First-principles data

crystal	space group	system	theory	result
MnPO3F·2H2O	P-1	-	HSE06	calculated band gap of the monolayer 5.00 eV
PbIF	P4/nmm	-	HSE06	calculated band gap of the monolayer 3.20 eV
TaTe2	P63/mmc	layer: kind 1 of 2	r²SCAN+rVV10	calculated band gap of the monolayer 0.00 eV
monoclinic AsSe2	C2/m, no. 12	-	HSE06	calculated band gap of the monolayer 1.43 eV
monoclinic YBiBr6	C2, no. 5	-	HSE06	calculated band gap of the monolayer 4.61 eV
tetragonal SnO	P4/nmm, no. 129	-	r²SCAN+rVV10	calculated band gap of the monolayer 3.41 eV; calculated monolayer direct band gap 3.62 eV; calculated single-layer band gap including spin-orbit interaction 3.41 eV
orthorhombic ordered TiI0.5Br1.5	Pmn2_1, no. 31	-	r²SCAN+U+rVV10	calculated band gap of the monolayer 2.15 eV; calculated monolayer direct band gap 2.21 eV; calculated single-layer band gap including spin-orbit interaction 2.13 eV
Sr2Bi2Te5	P-3m1	-	HSE06	calculated band gap of the monolayer 1.74 eV
monoclinic C14H11O4Rb	C2/c, no. 15	-	HSE06	calculated band gap of the monolayer 4.53 eV
trigonal P	P-3m1, no. 164	-	HSE06	calculated band gap of the monolayer 2.69 eV
monoclinic IrSbS4	C2/m, no. 12	-	HSE06	calculated band gap of the monolayer 2.05 eV
monoclinic ordered CoTe0.5Se1.5	C2/m, no. 12	-	r²SCAN+rVV10	calculated band gap of the monolayer 0.00 eV
orthorhombic GaOF	Pmmn, no. 59	-	HSE06	calculated band gap of the monolayer 5.52 eV
rhombohedral Sn3As2Te2S4	R-3m, no. 166	-	HSE06	calculated band gap of the monolayer 0.35 eV
trigonal InGeTe3	P-31m, no. 162	-	HSE06	calculated band gap of the monolayer 1.62 eV
PtV2S6	C2/m	-	r²SCAN+rVV10	calculated band gap of the monolayer 0.00 eV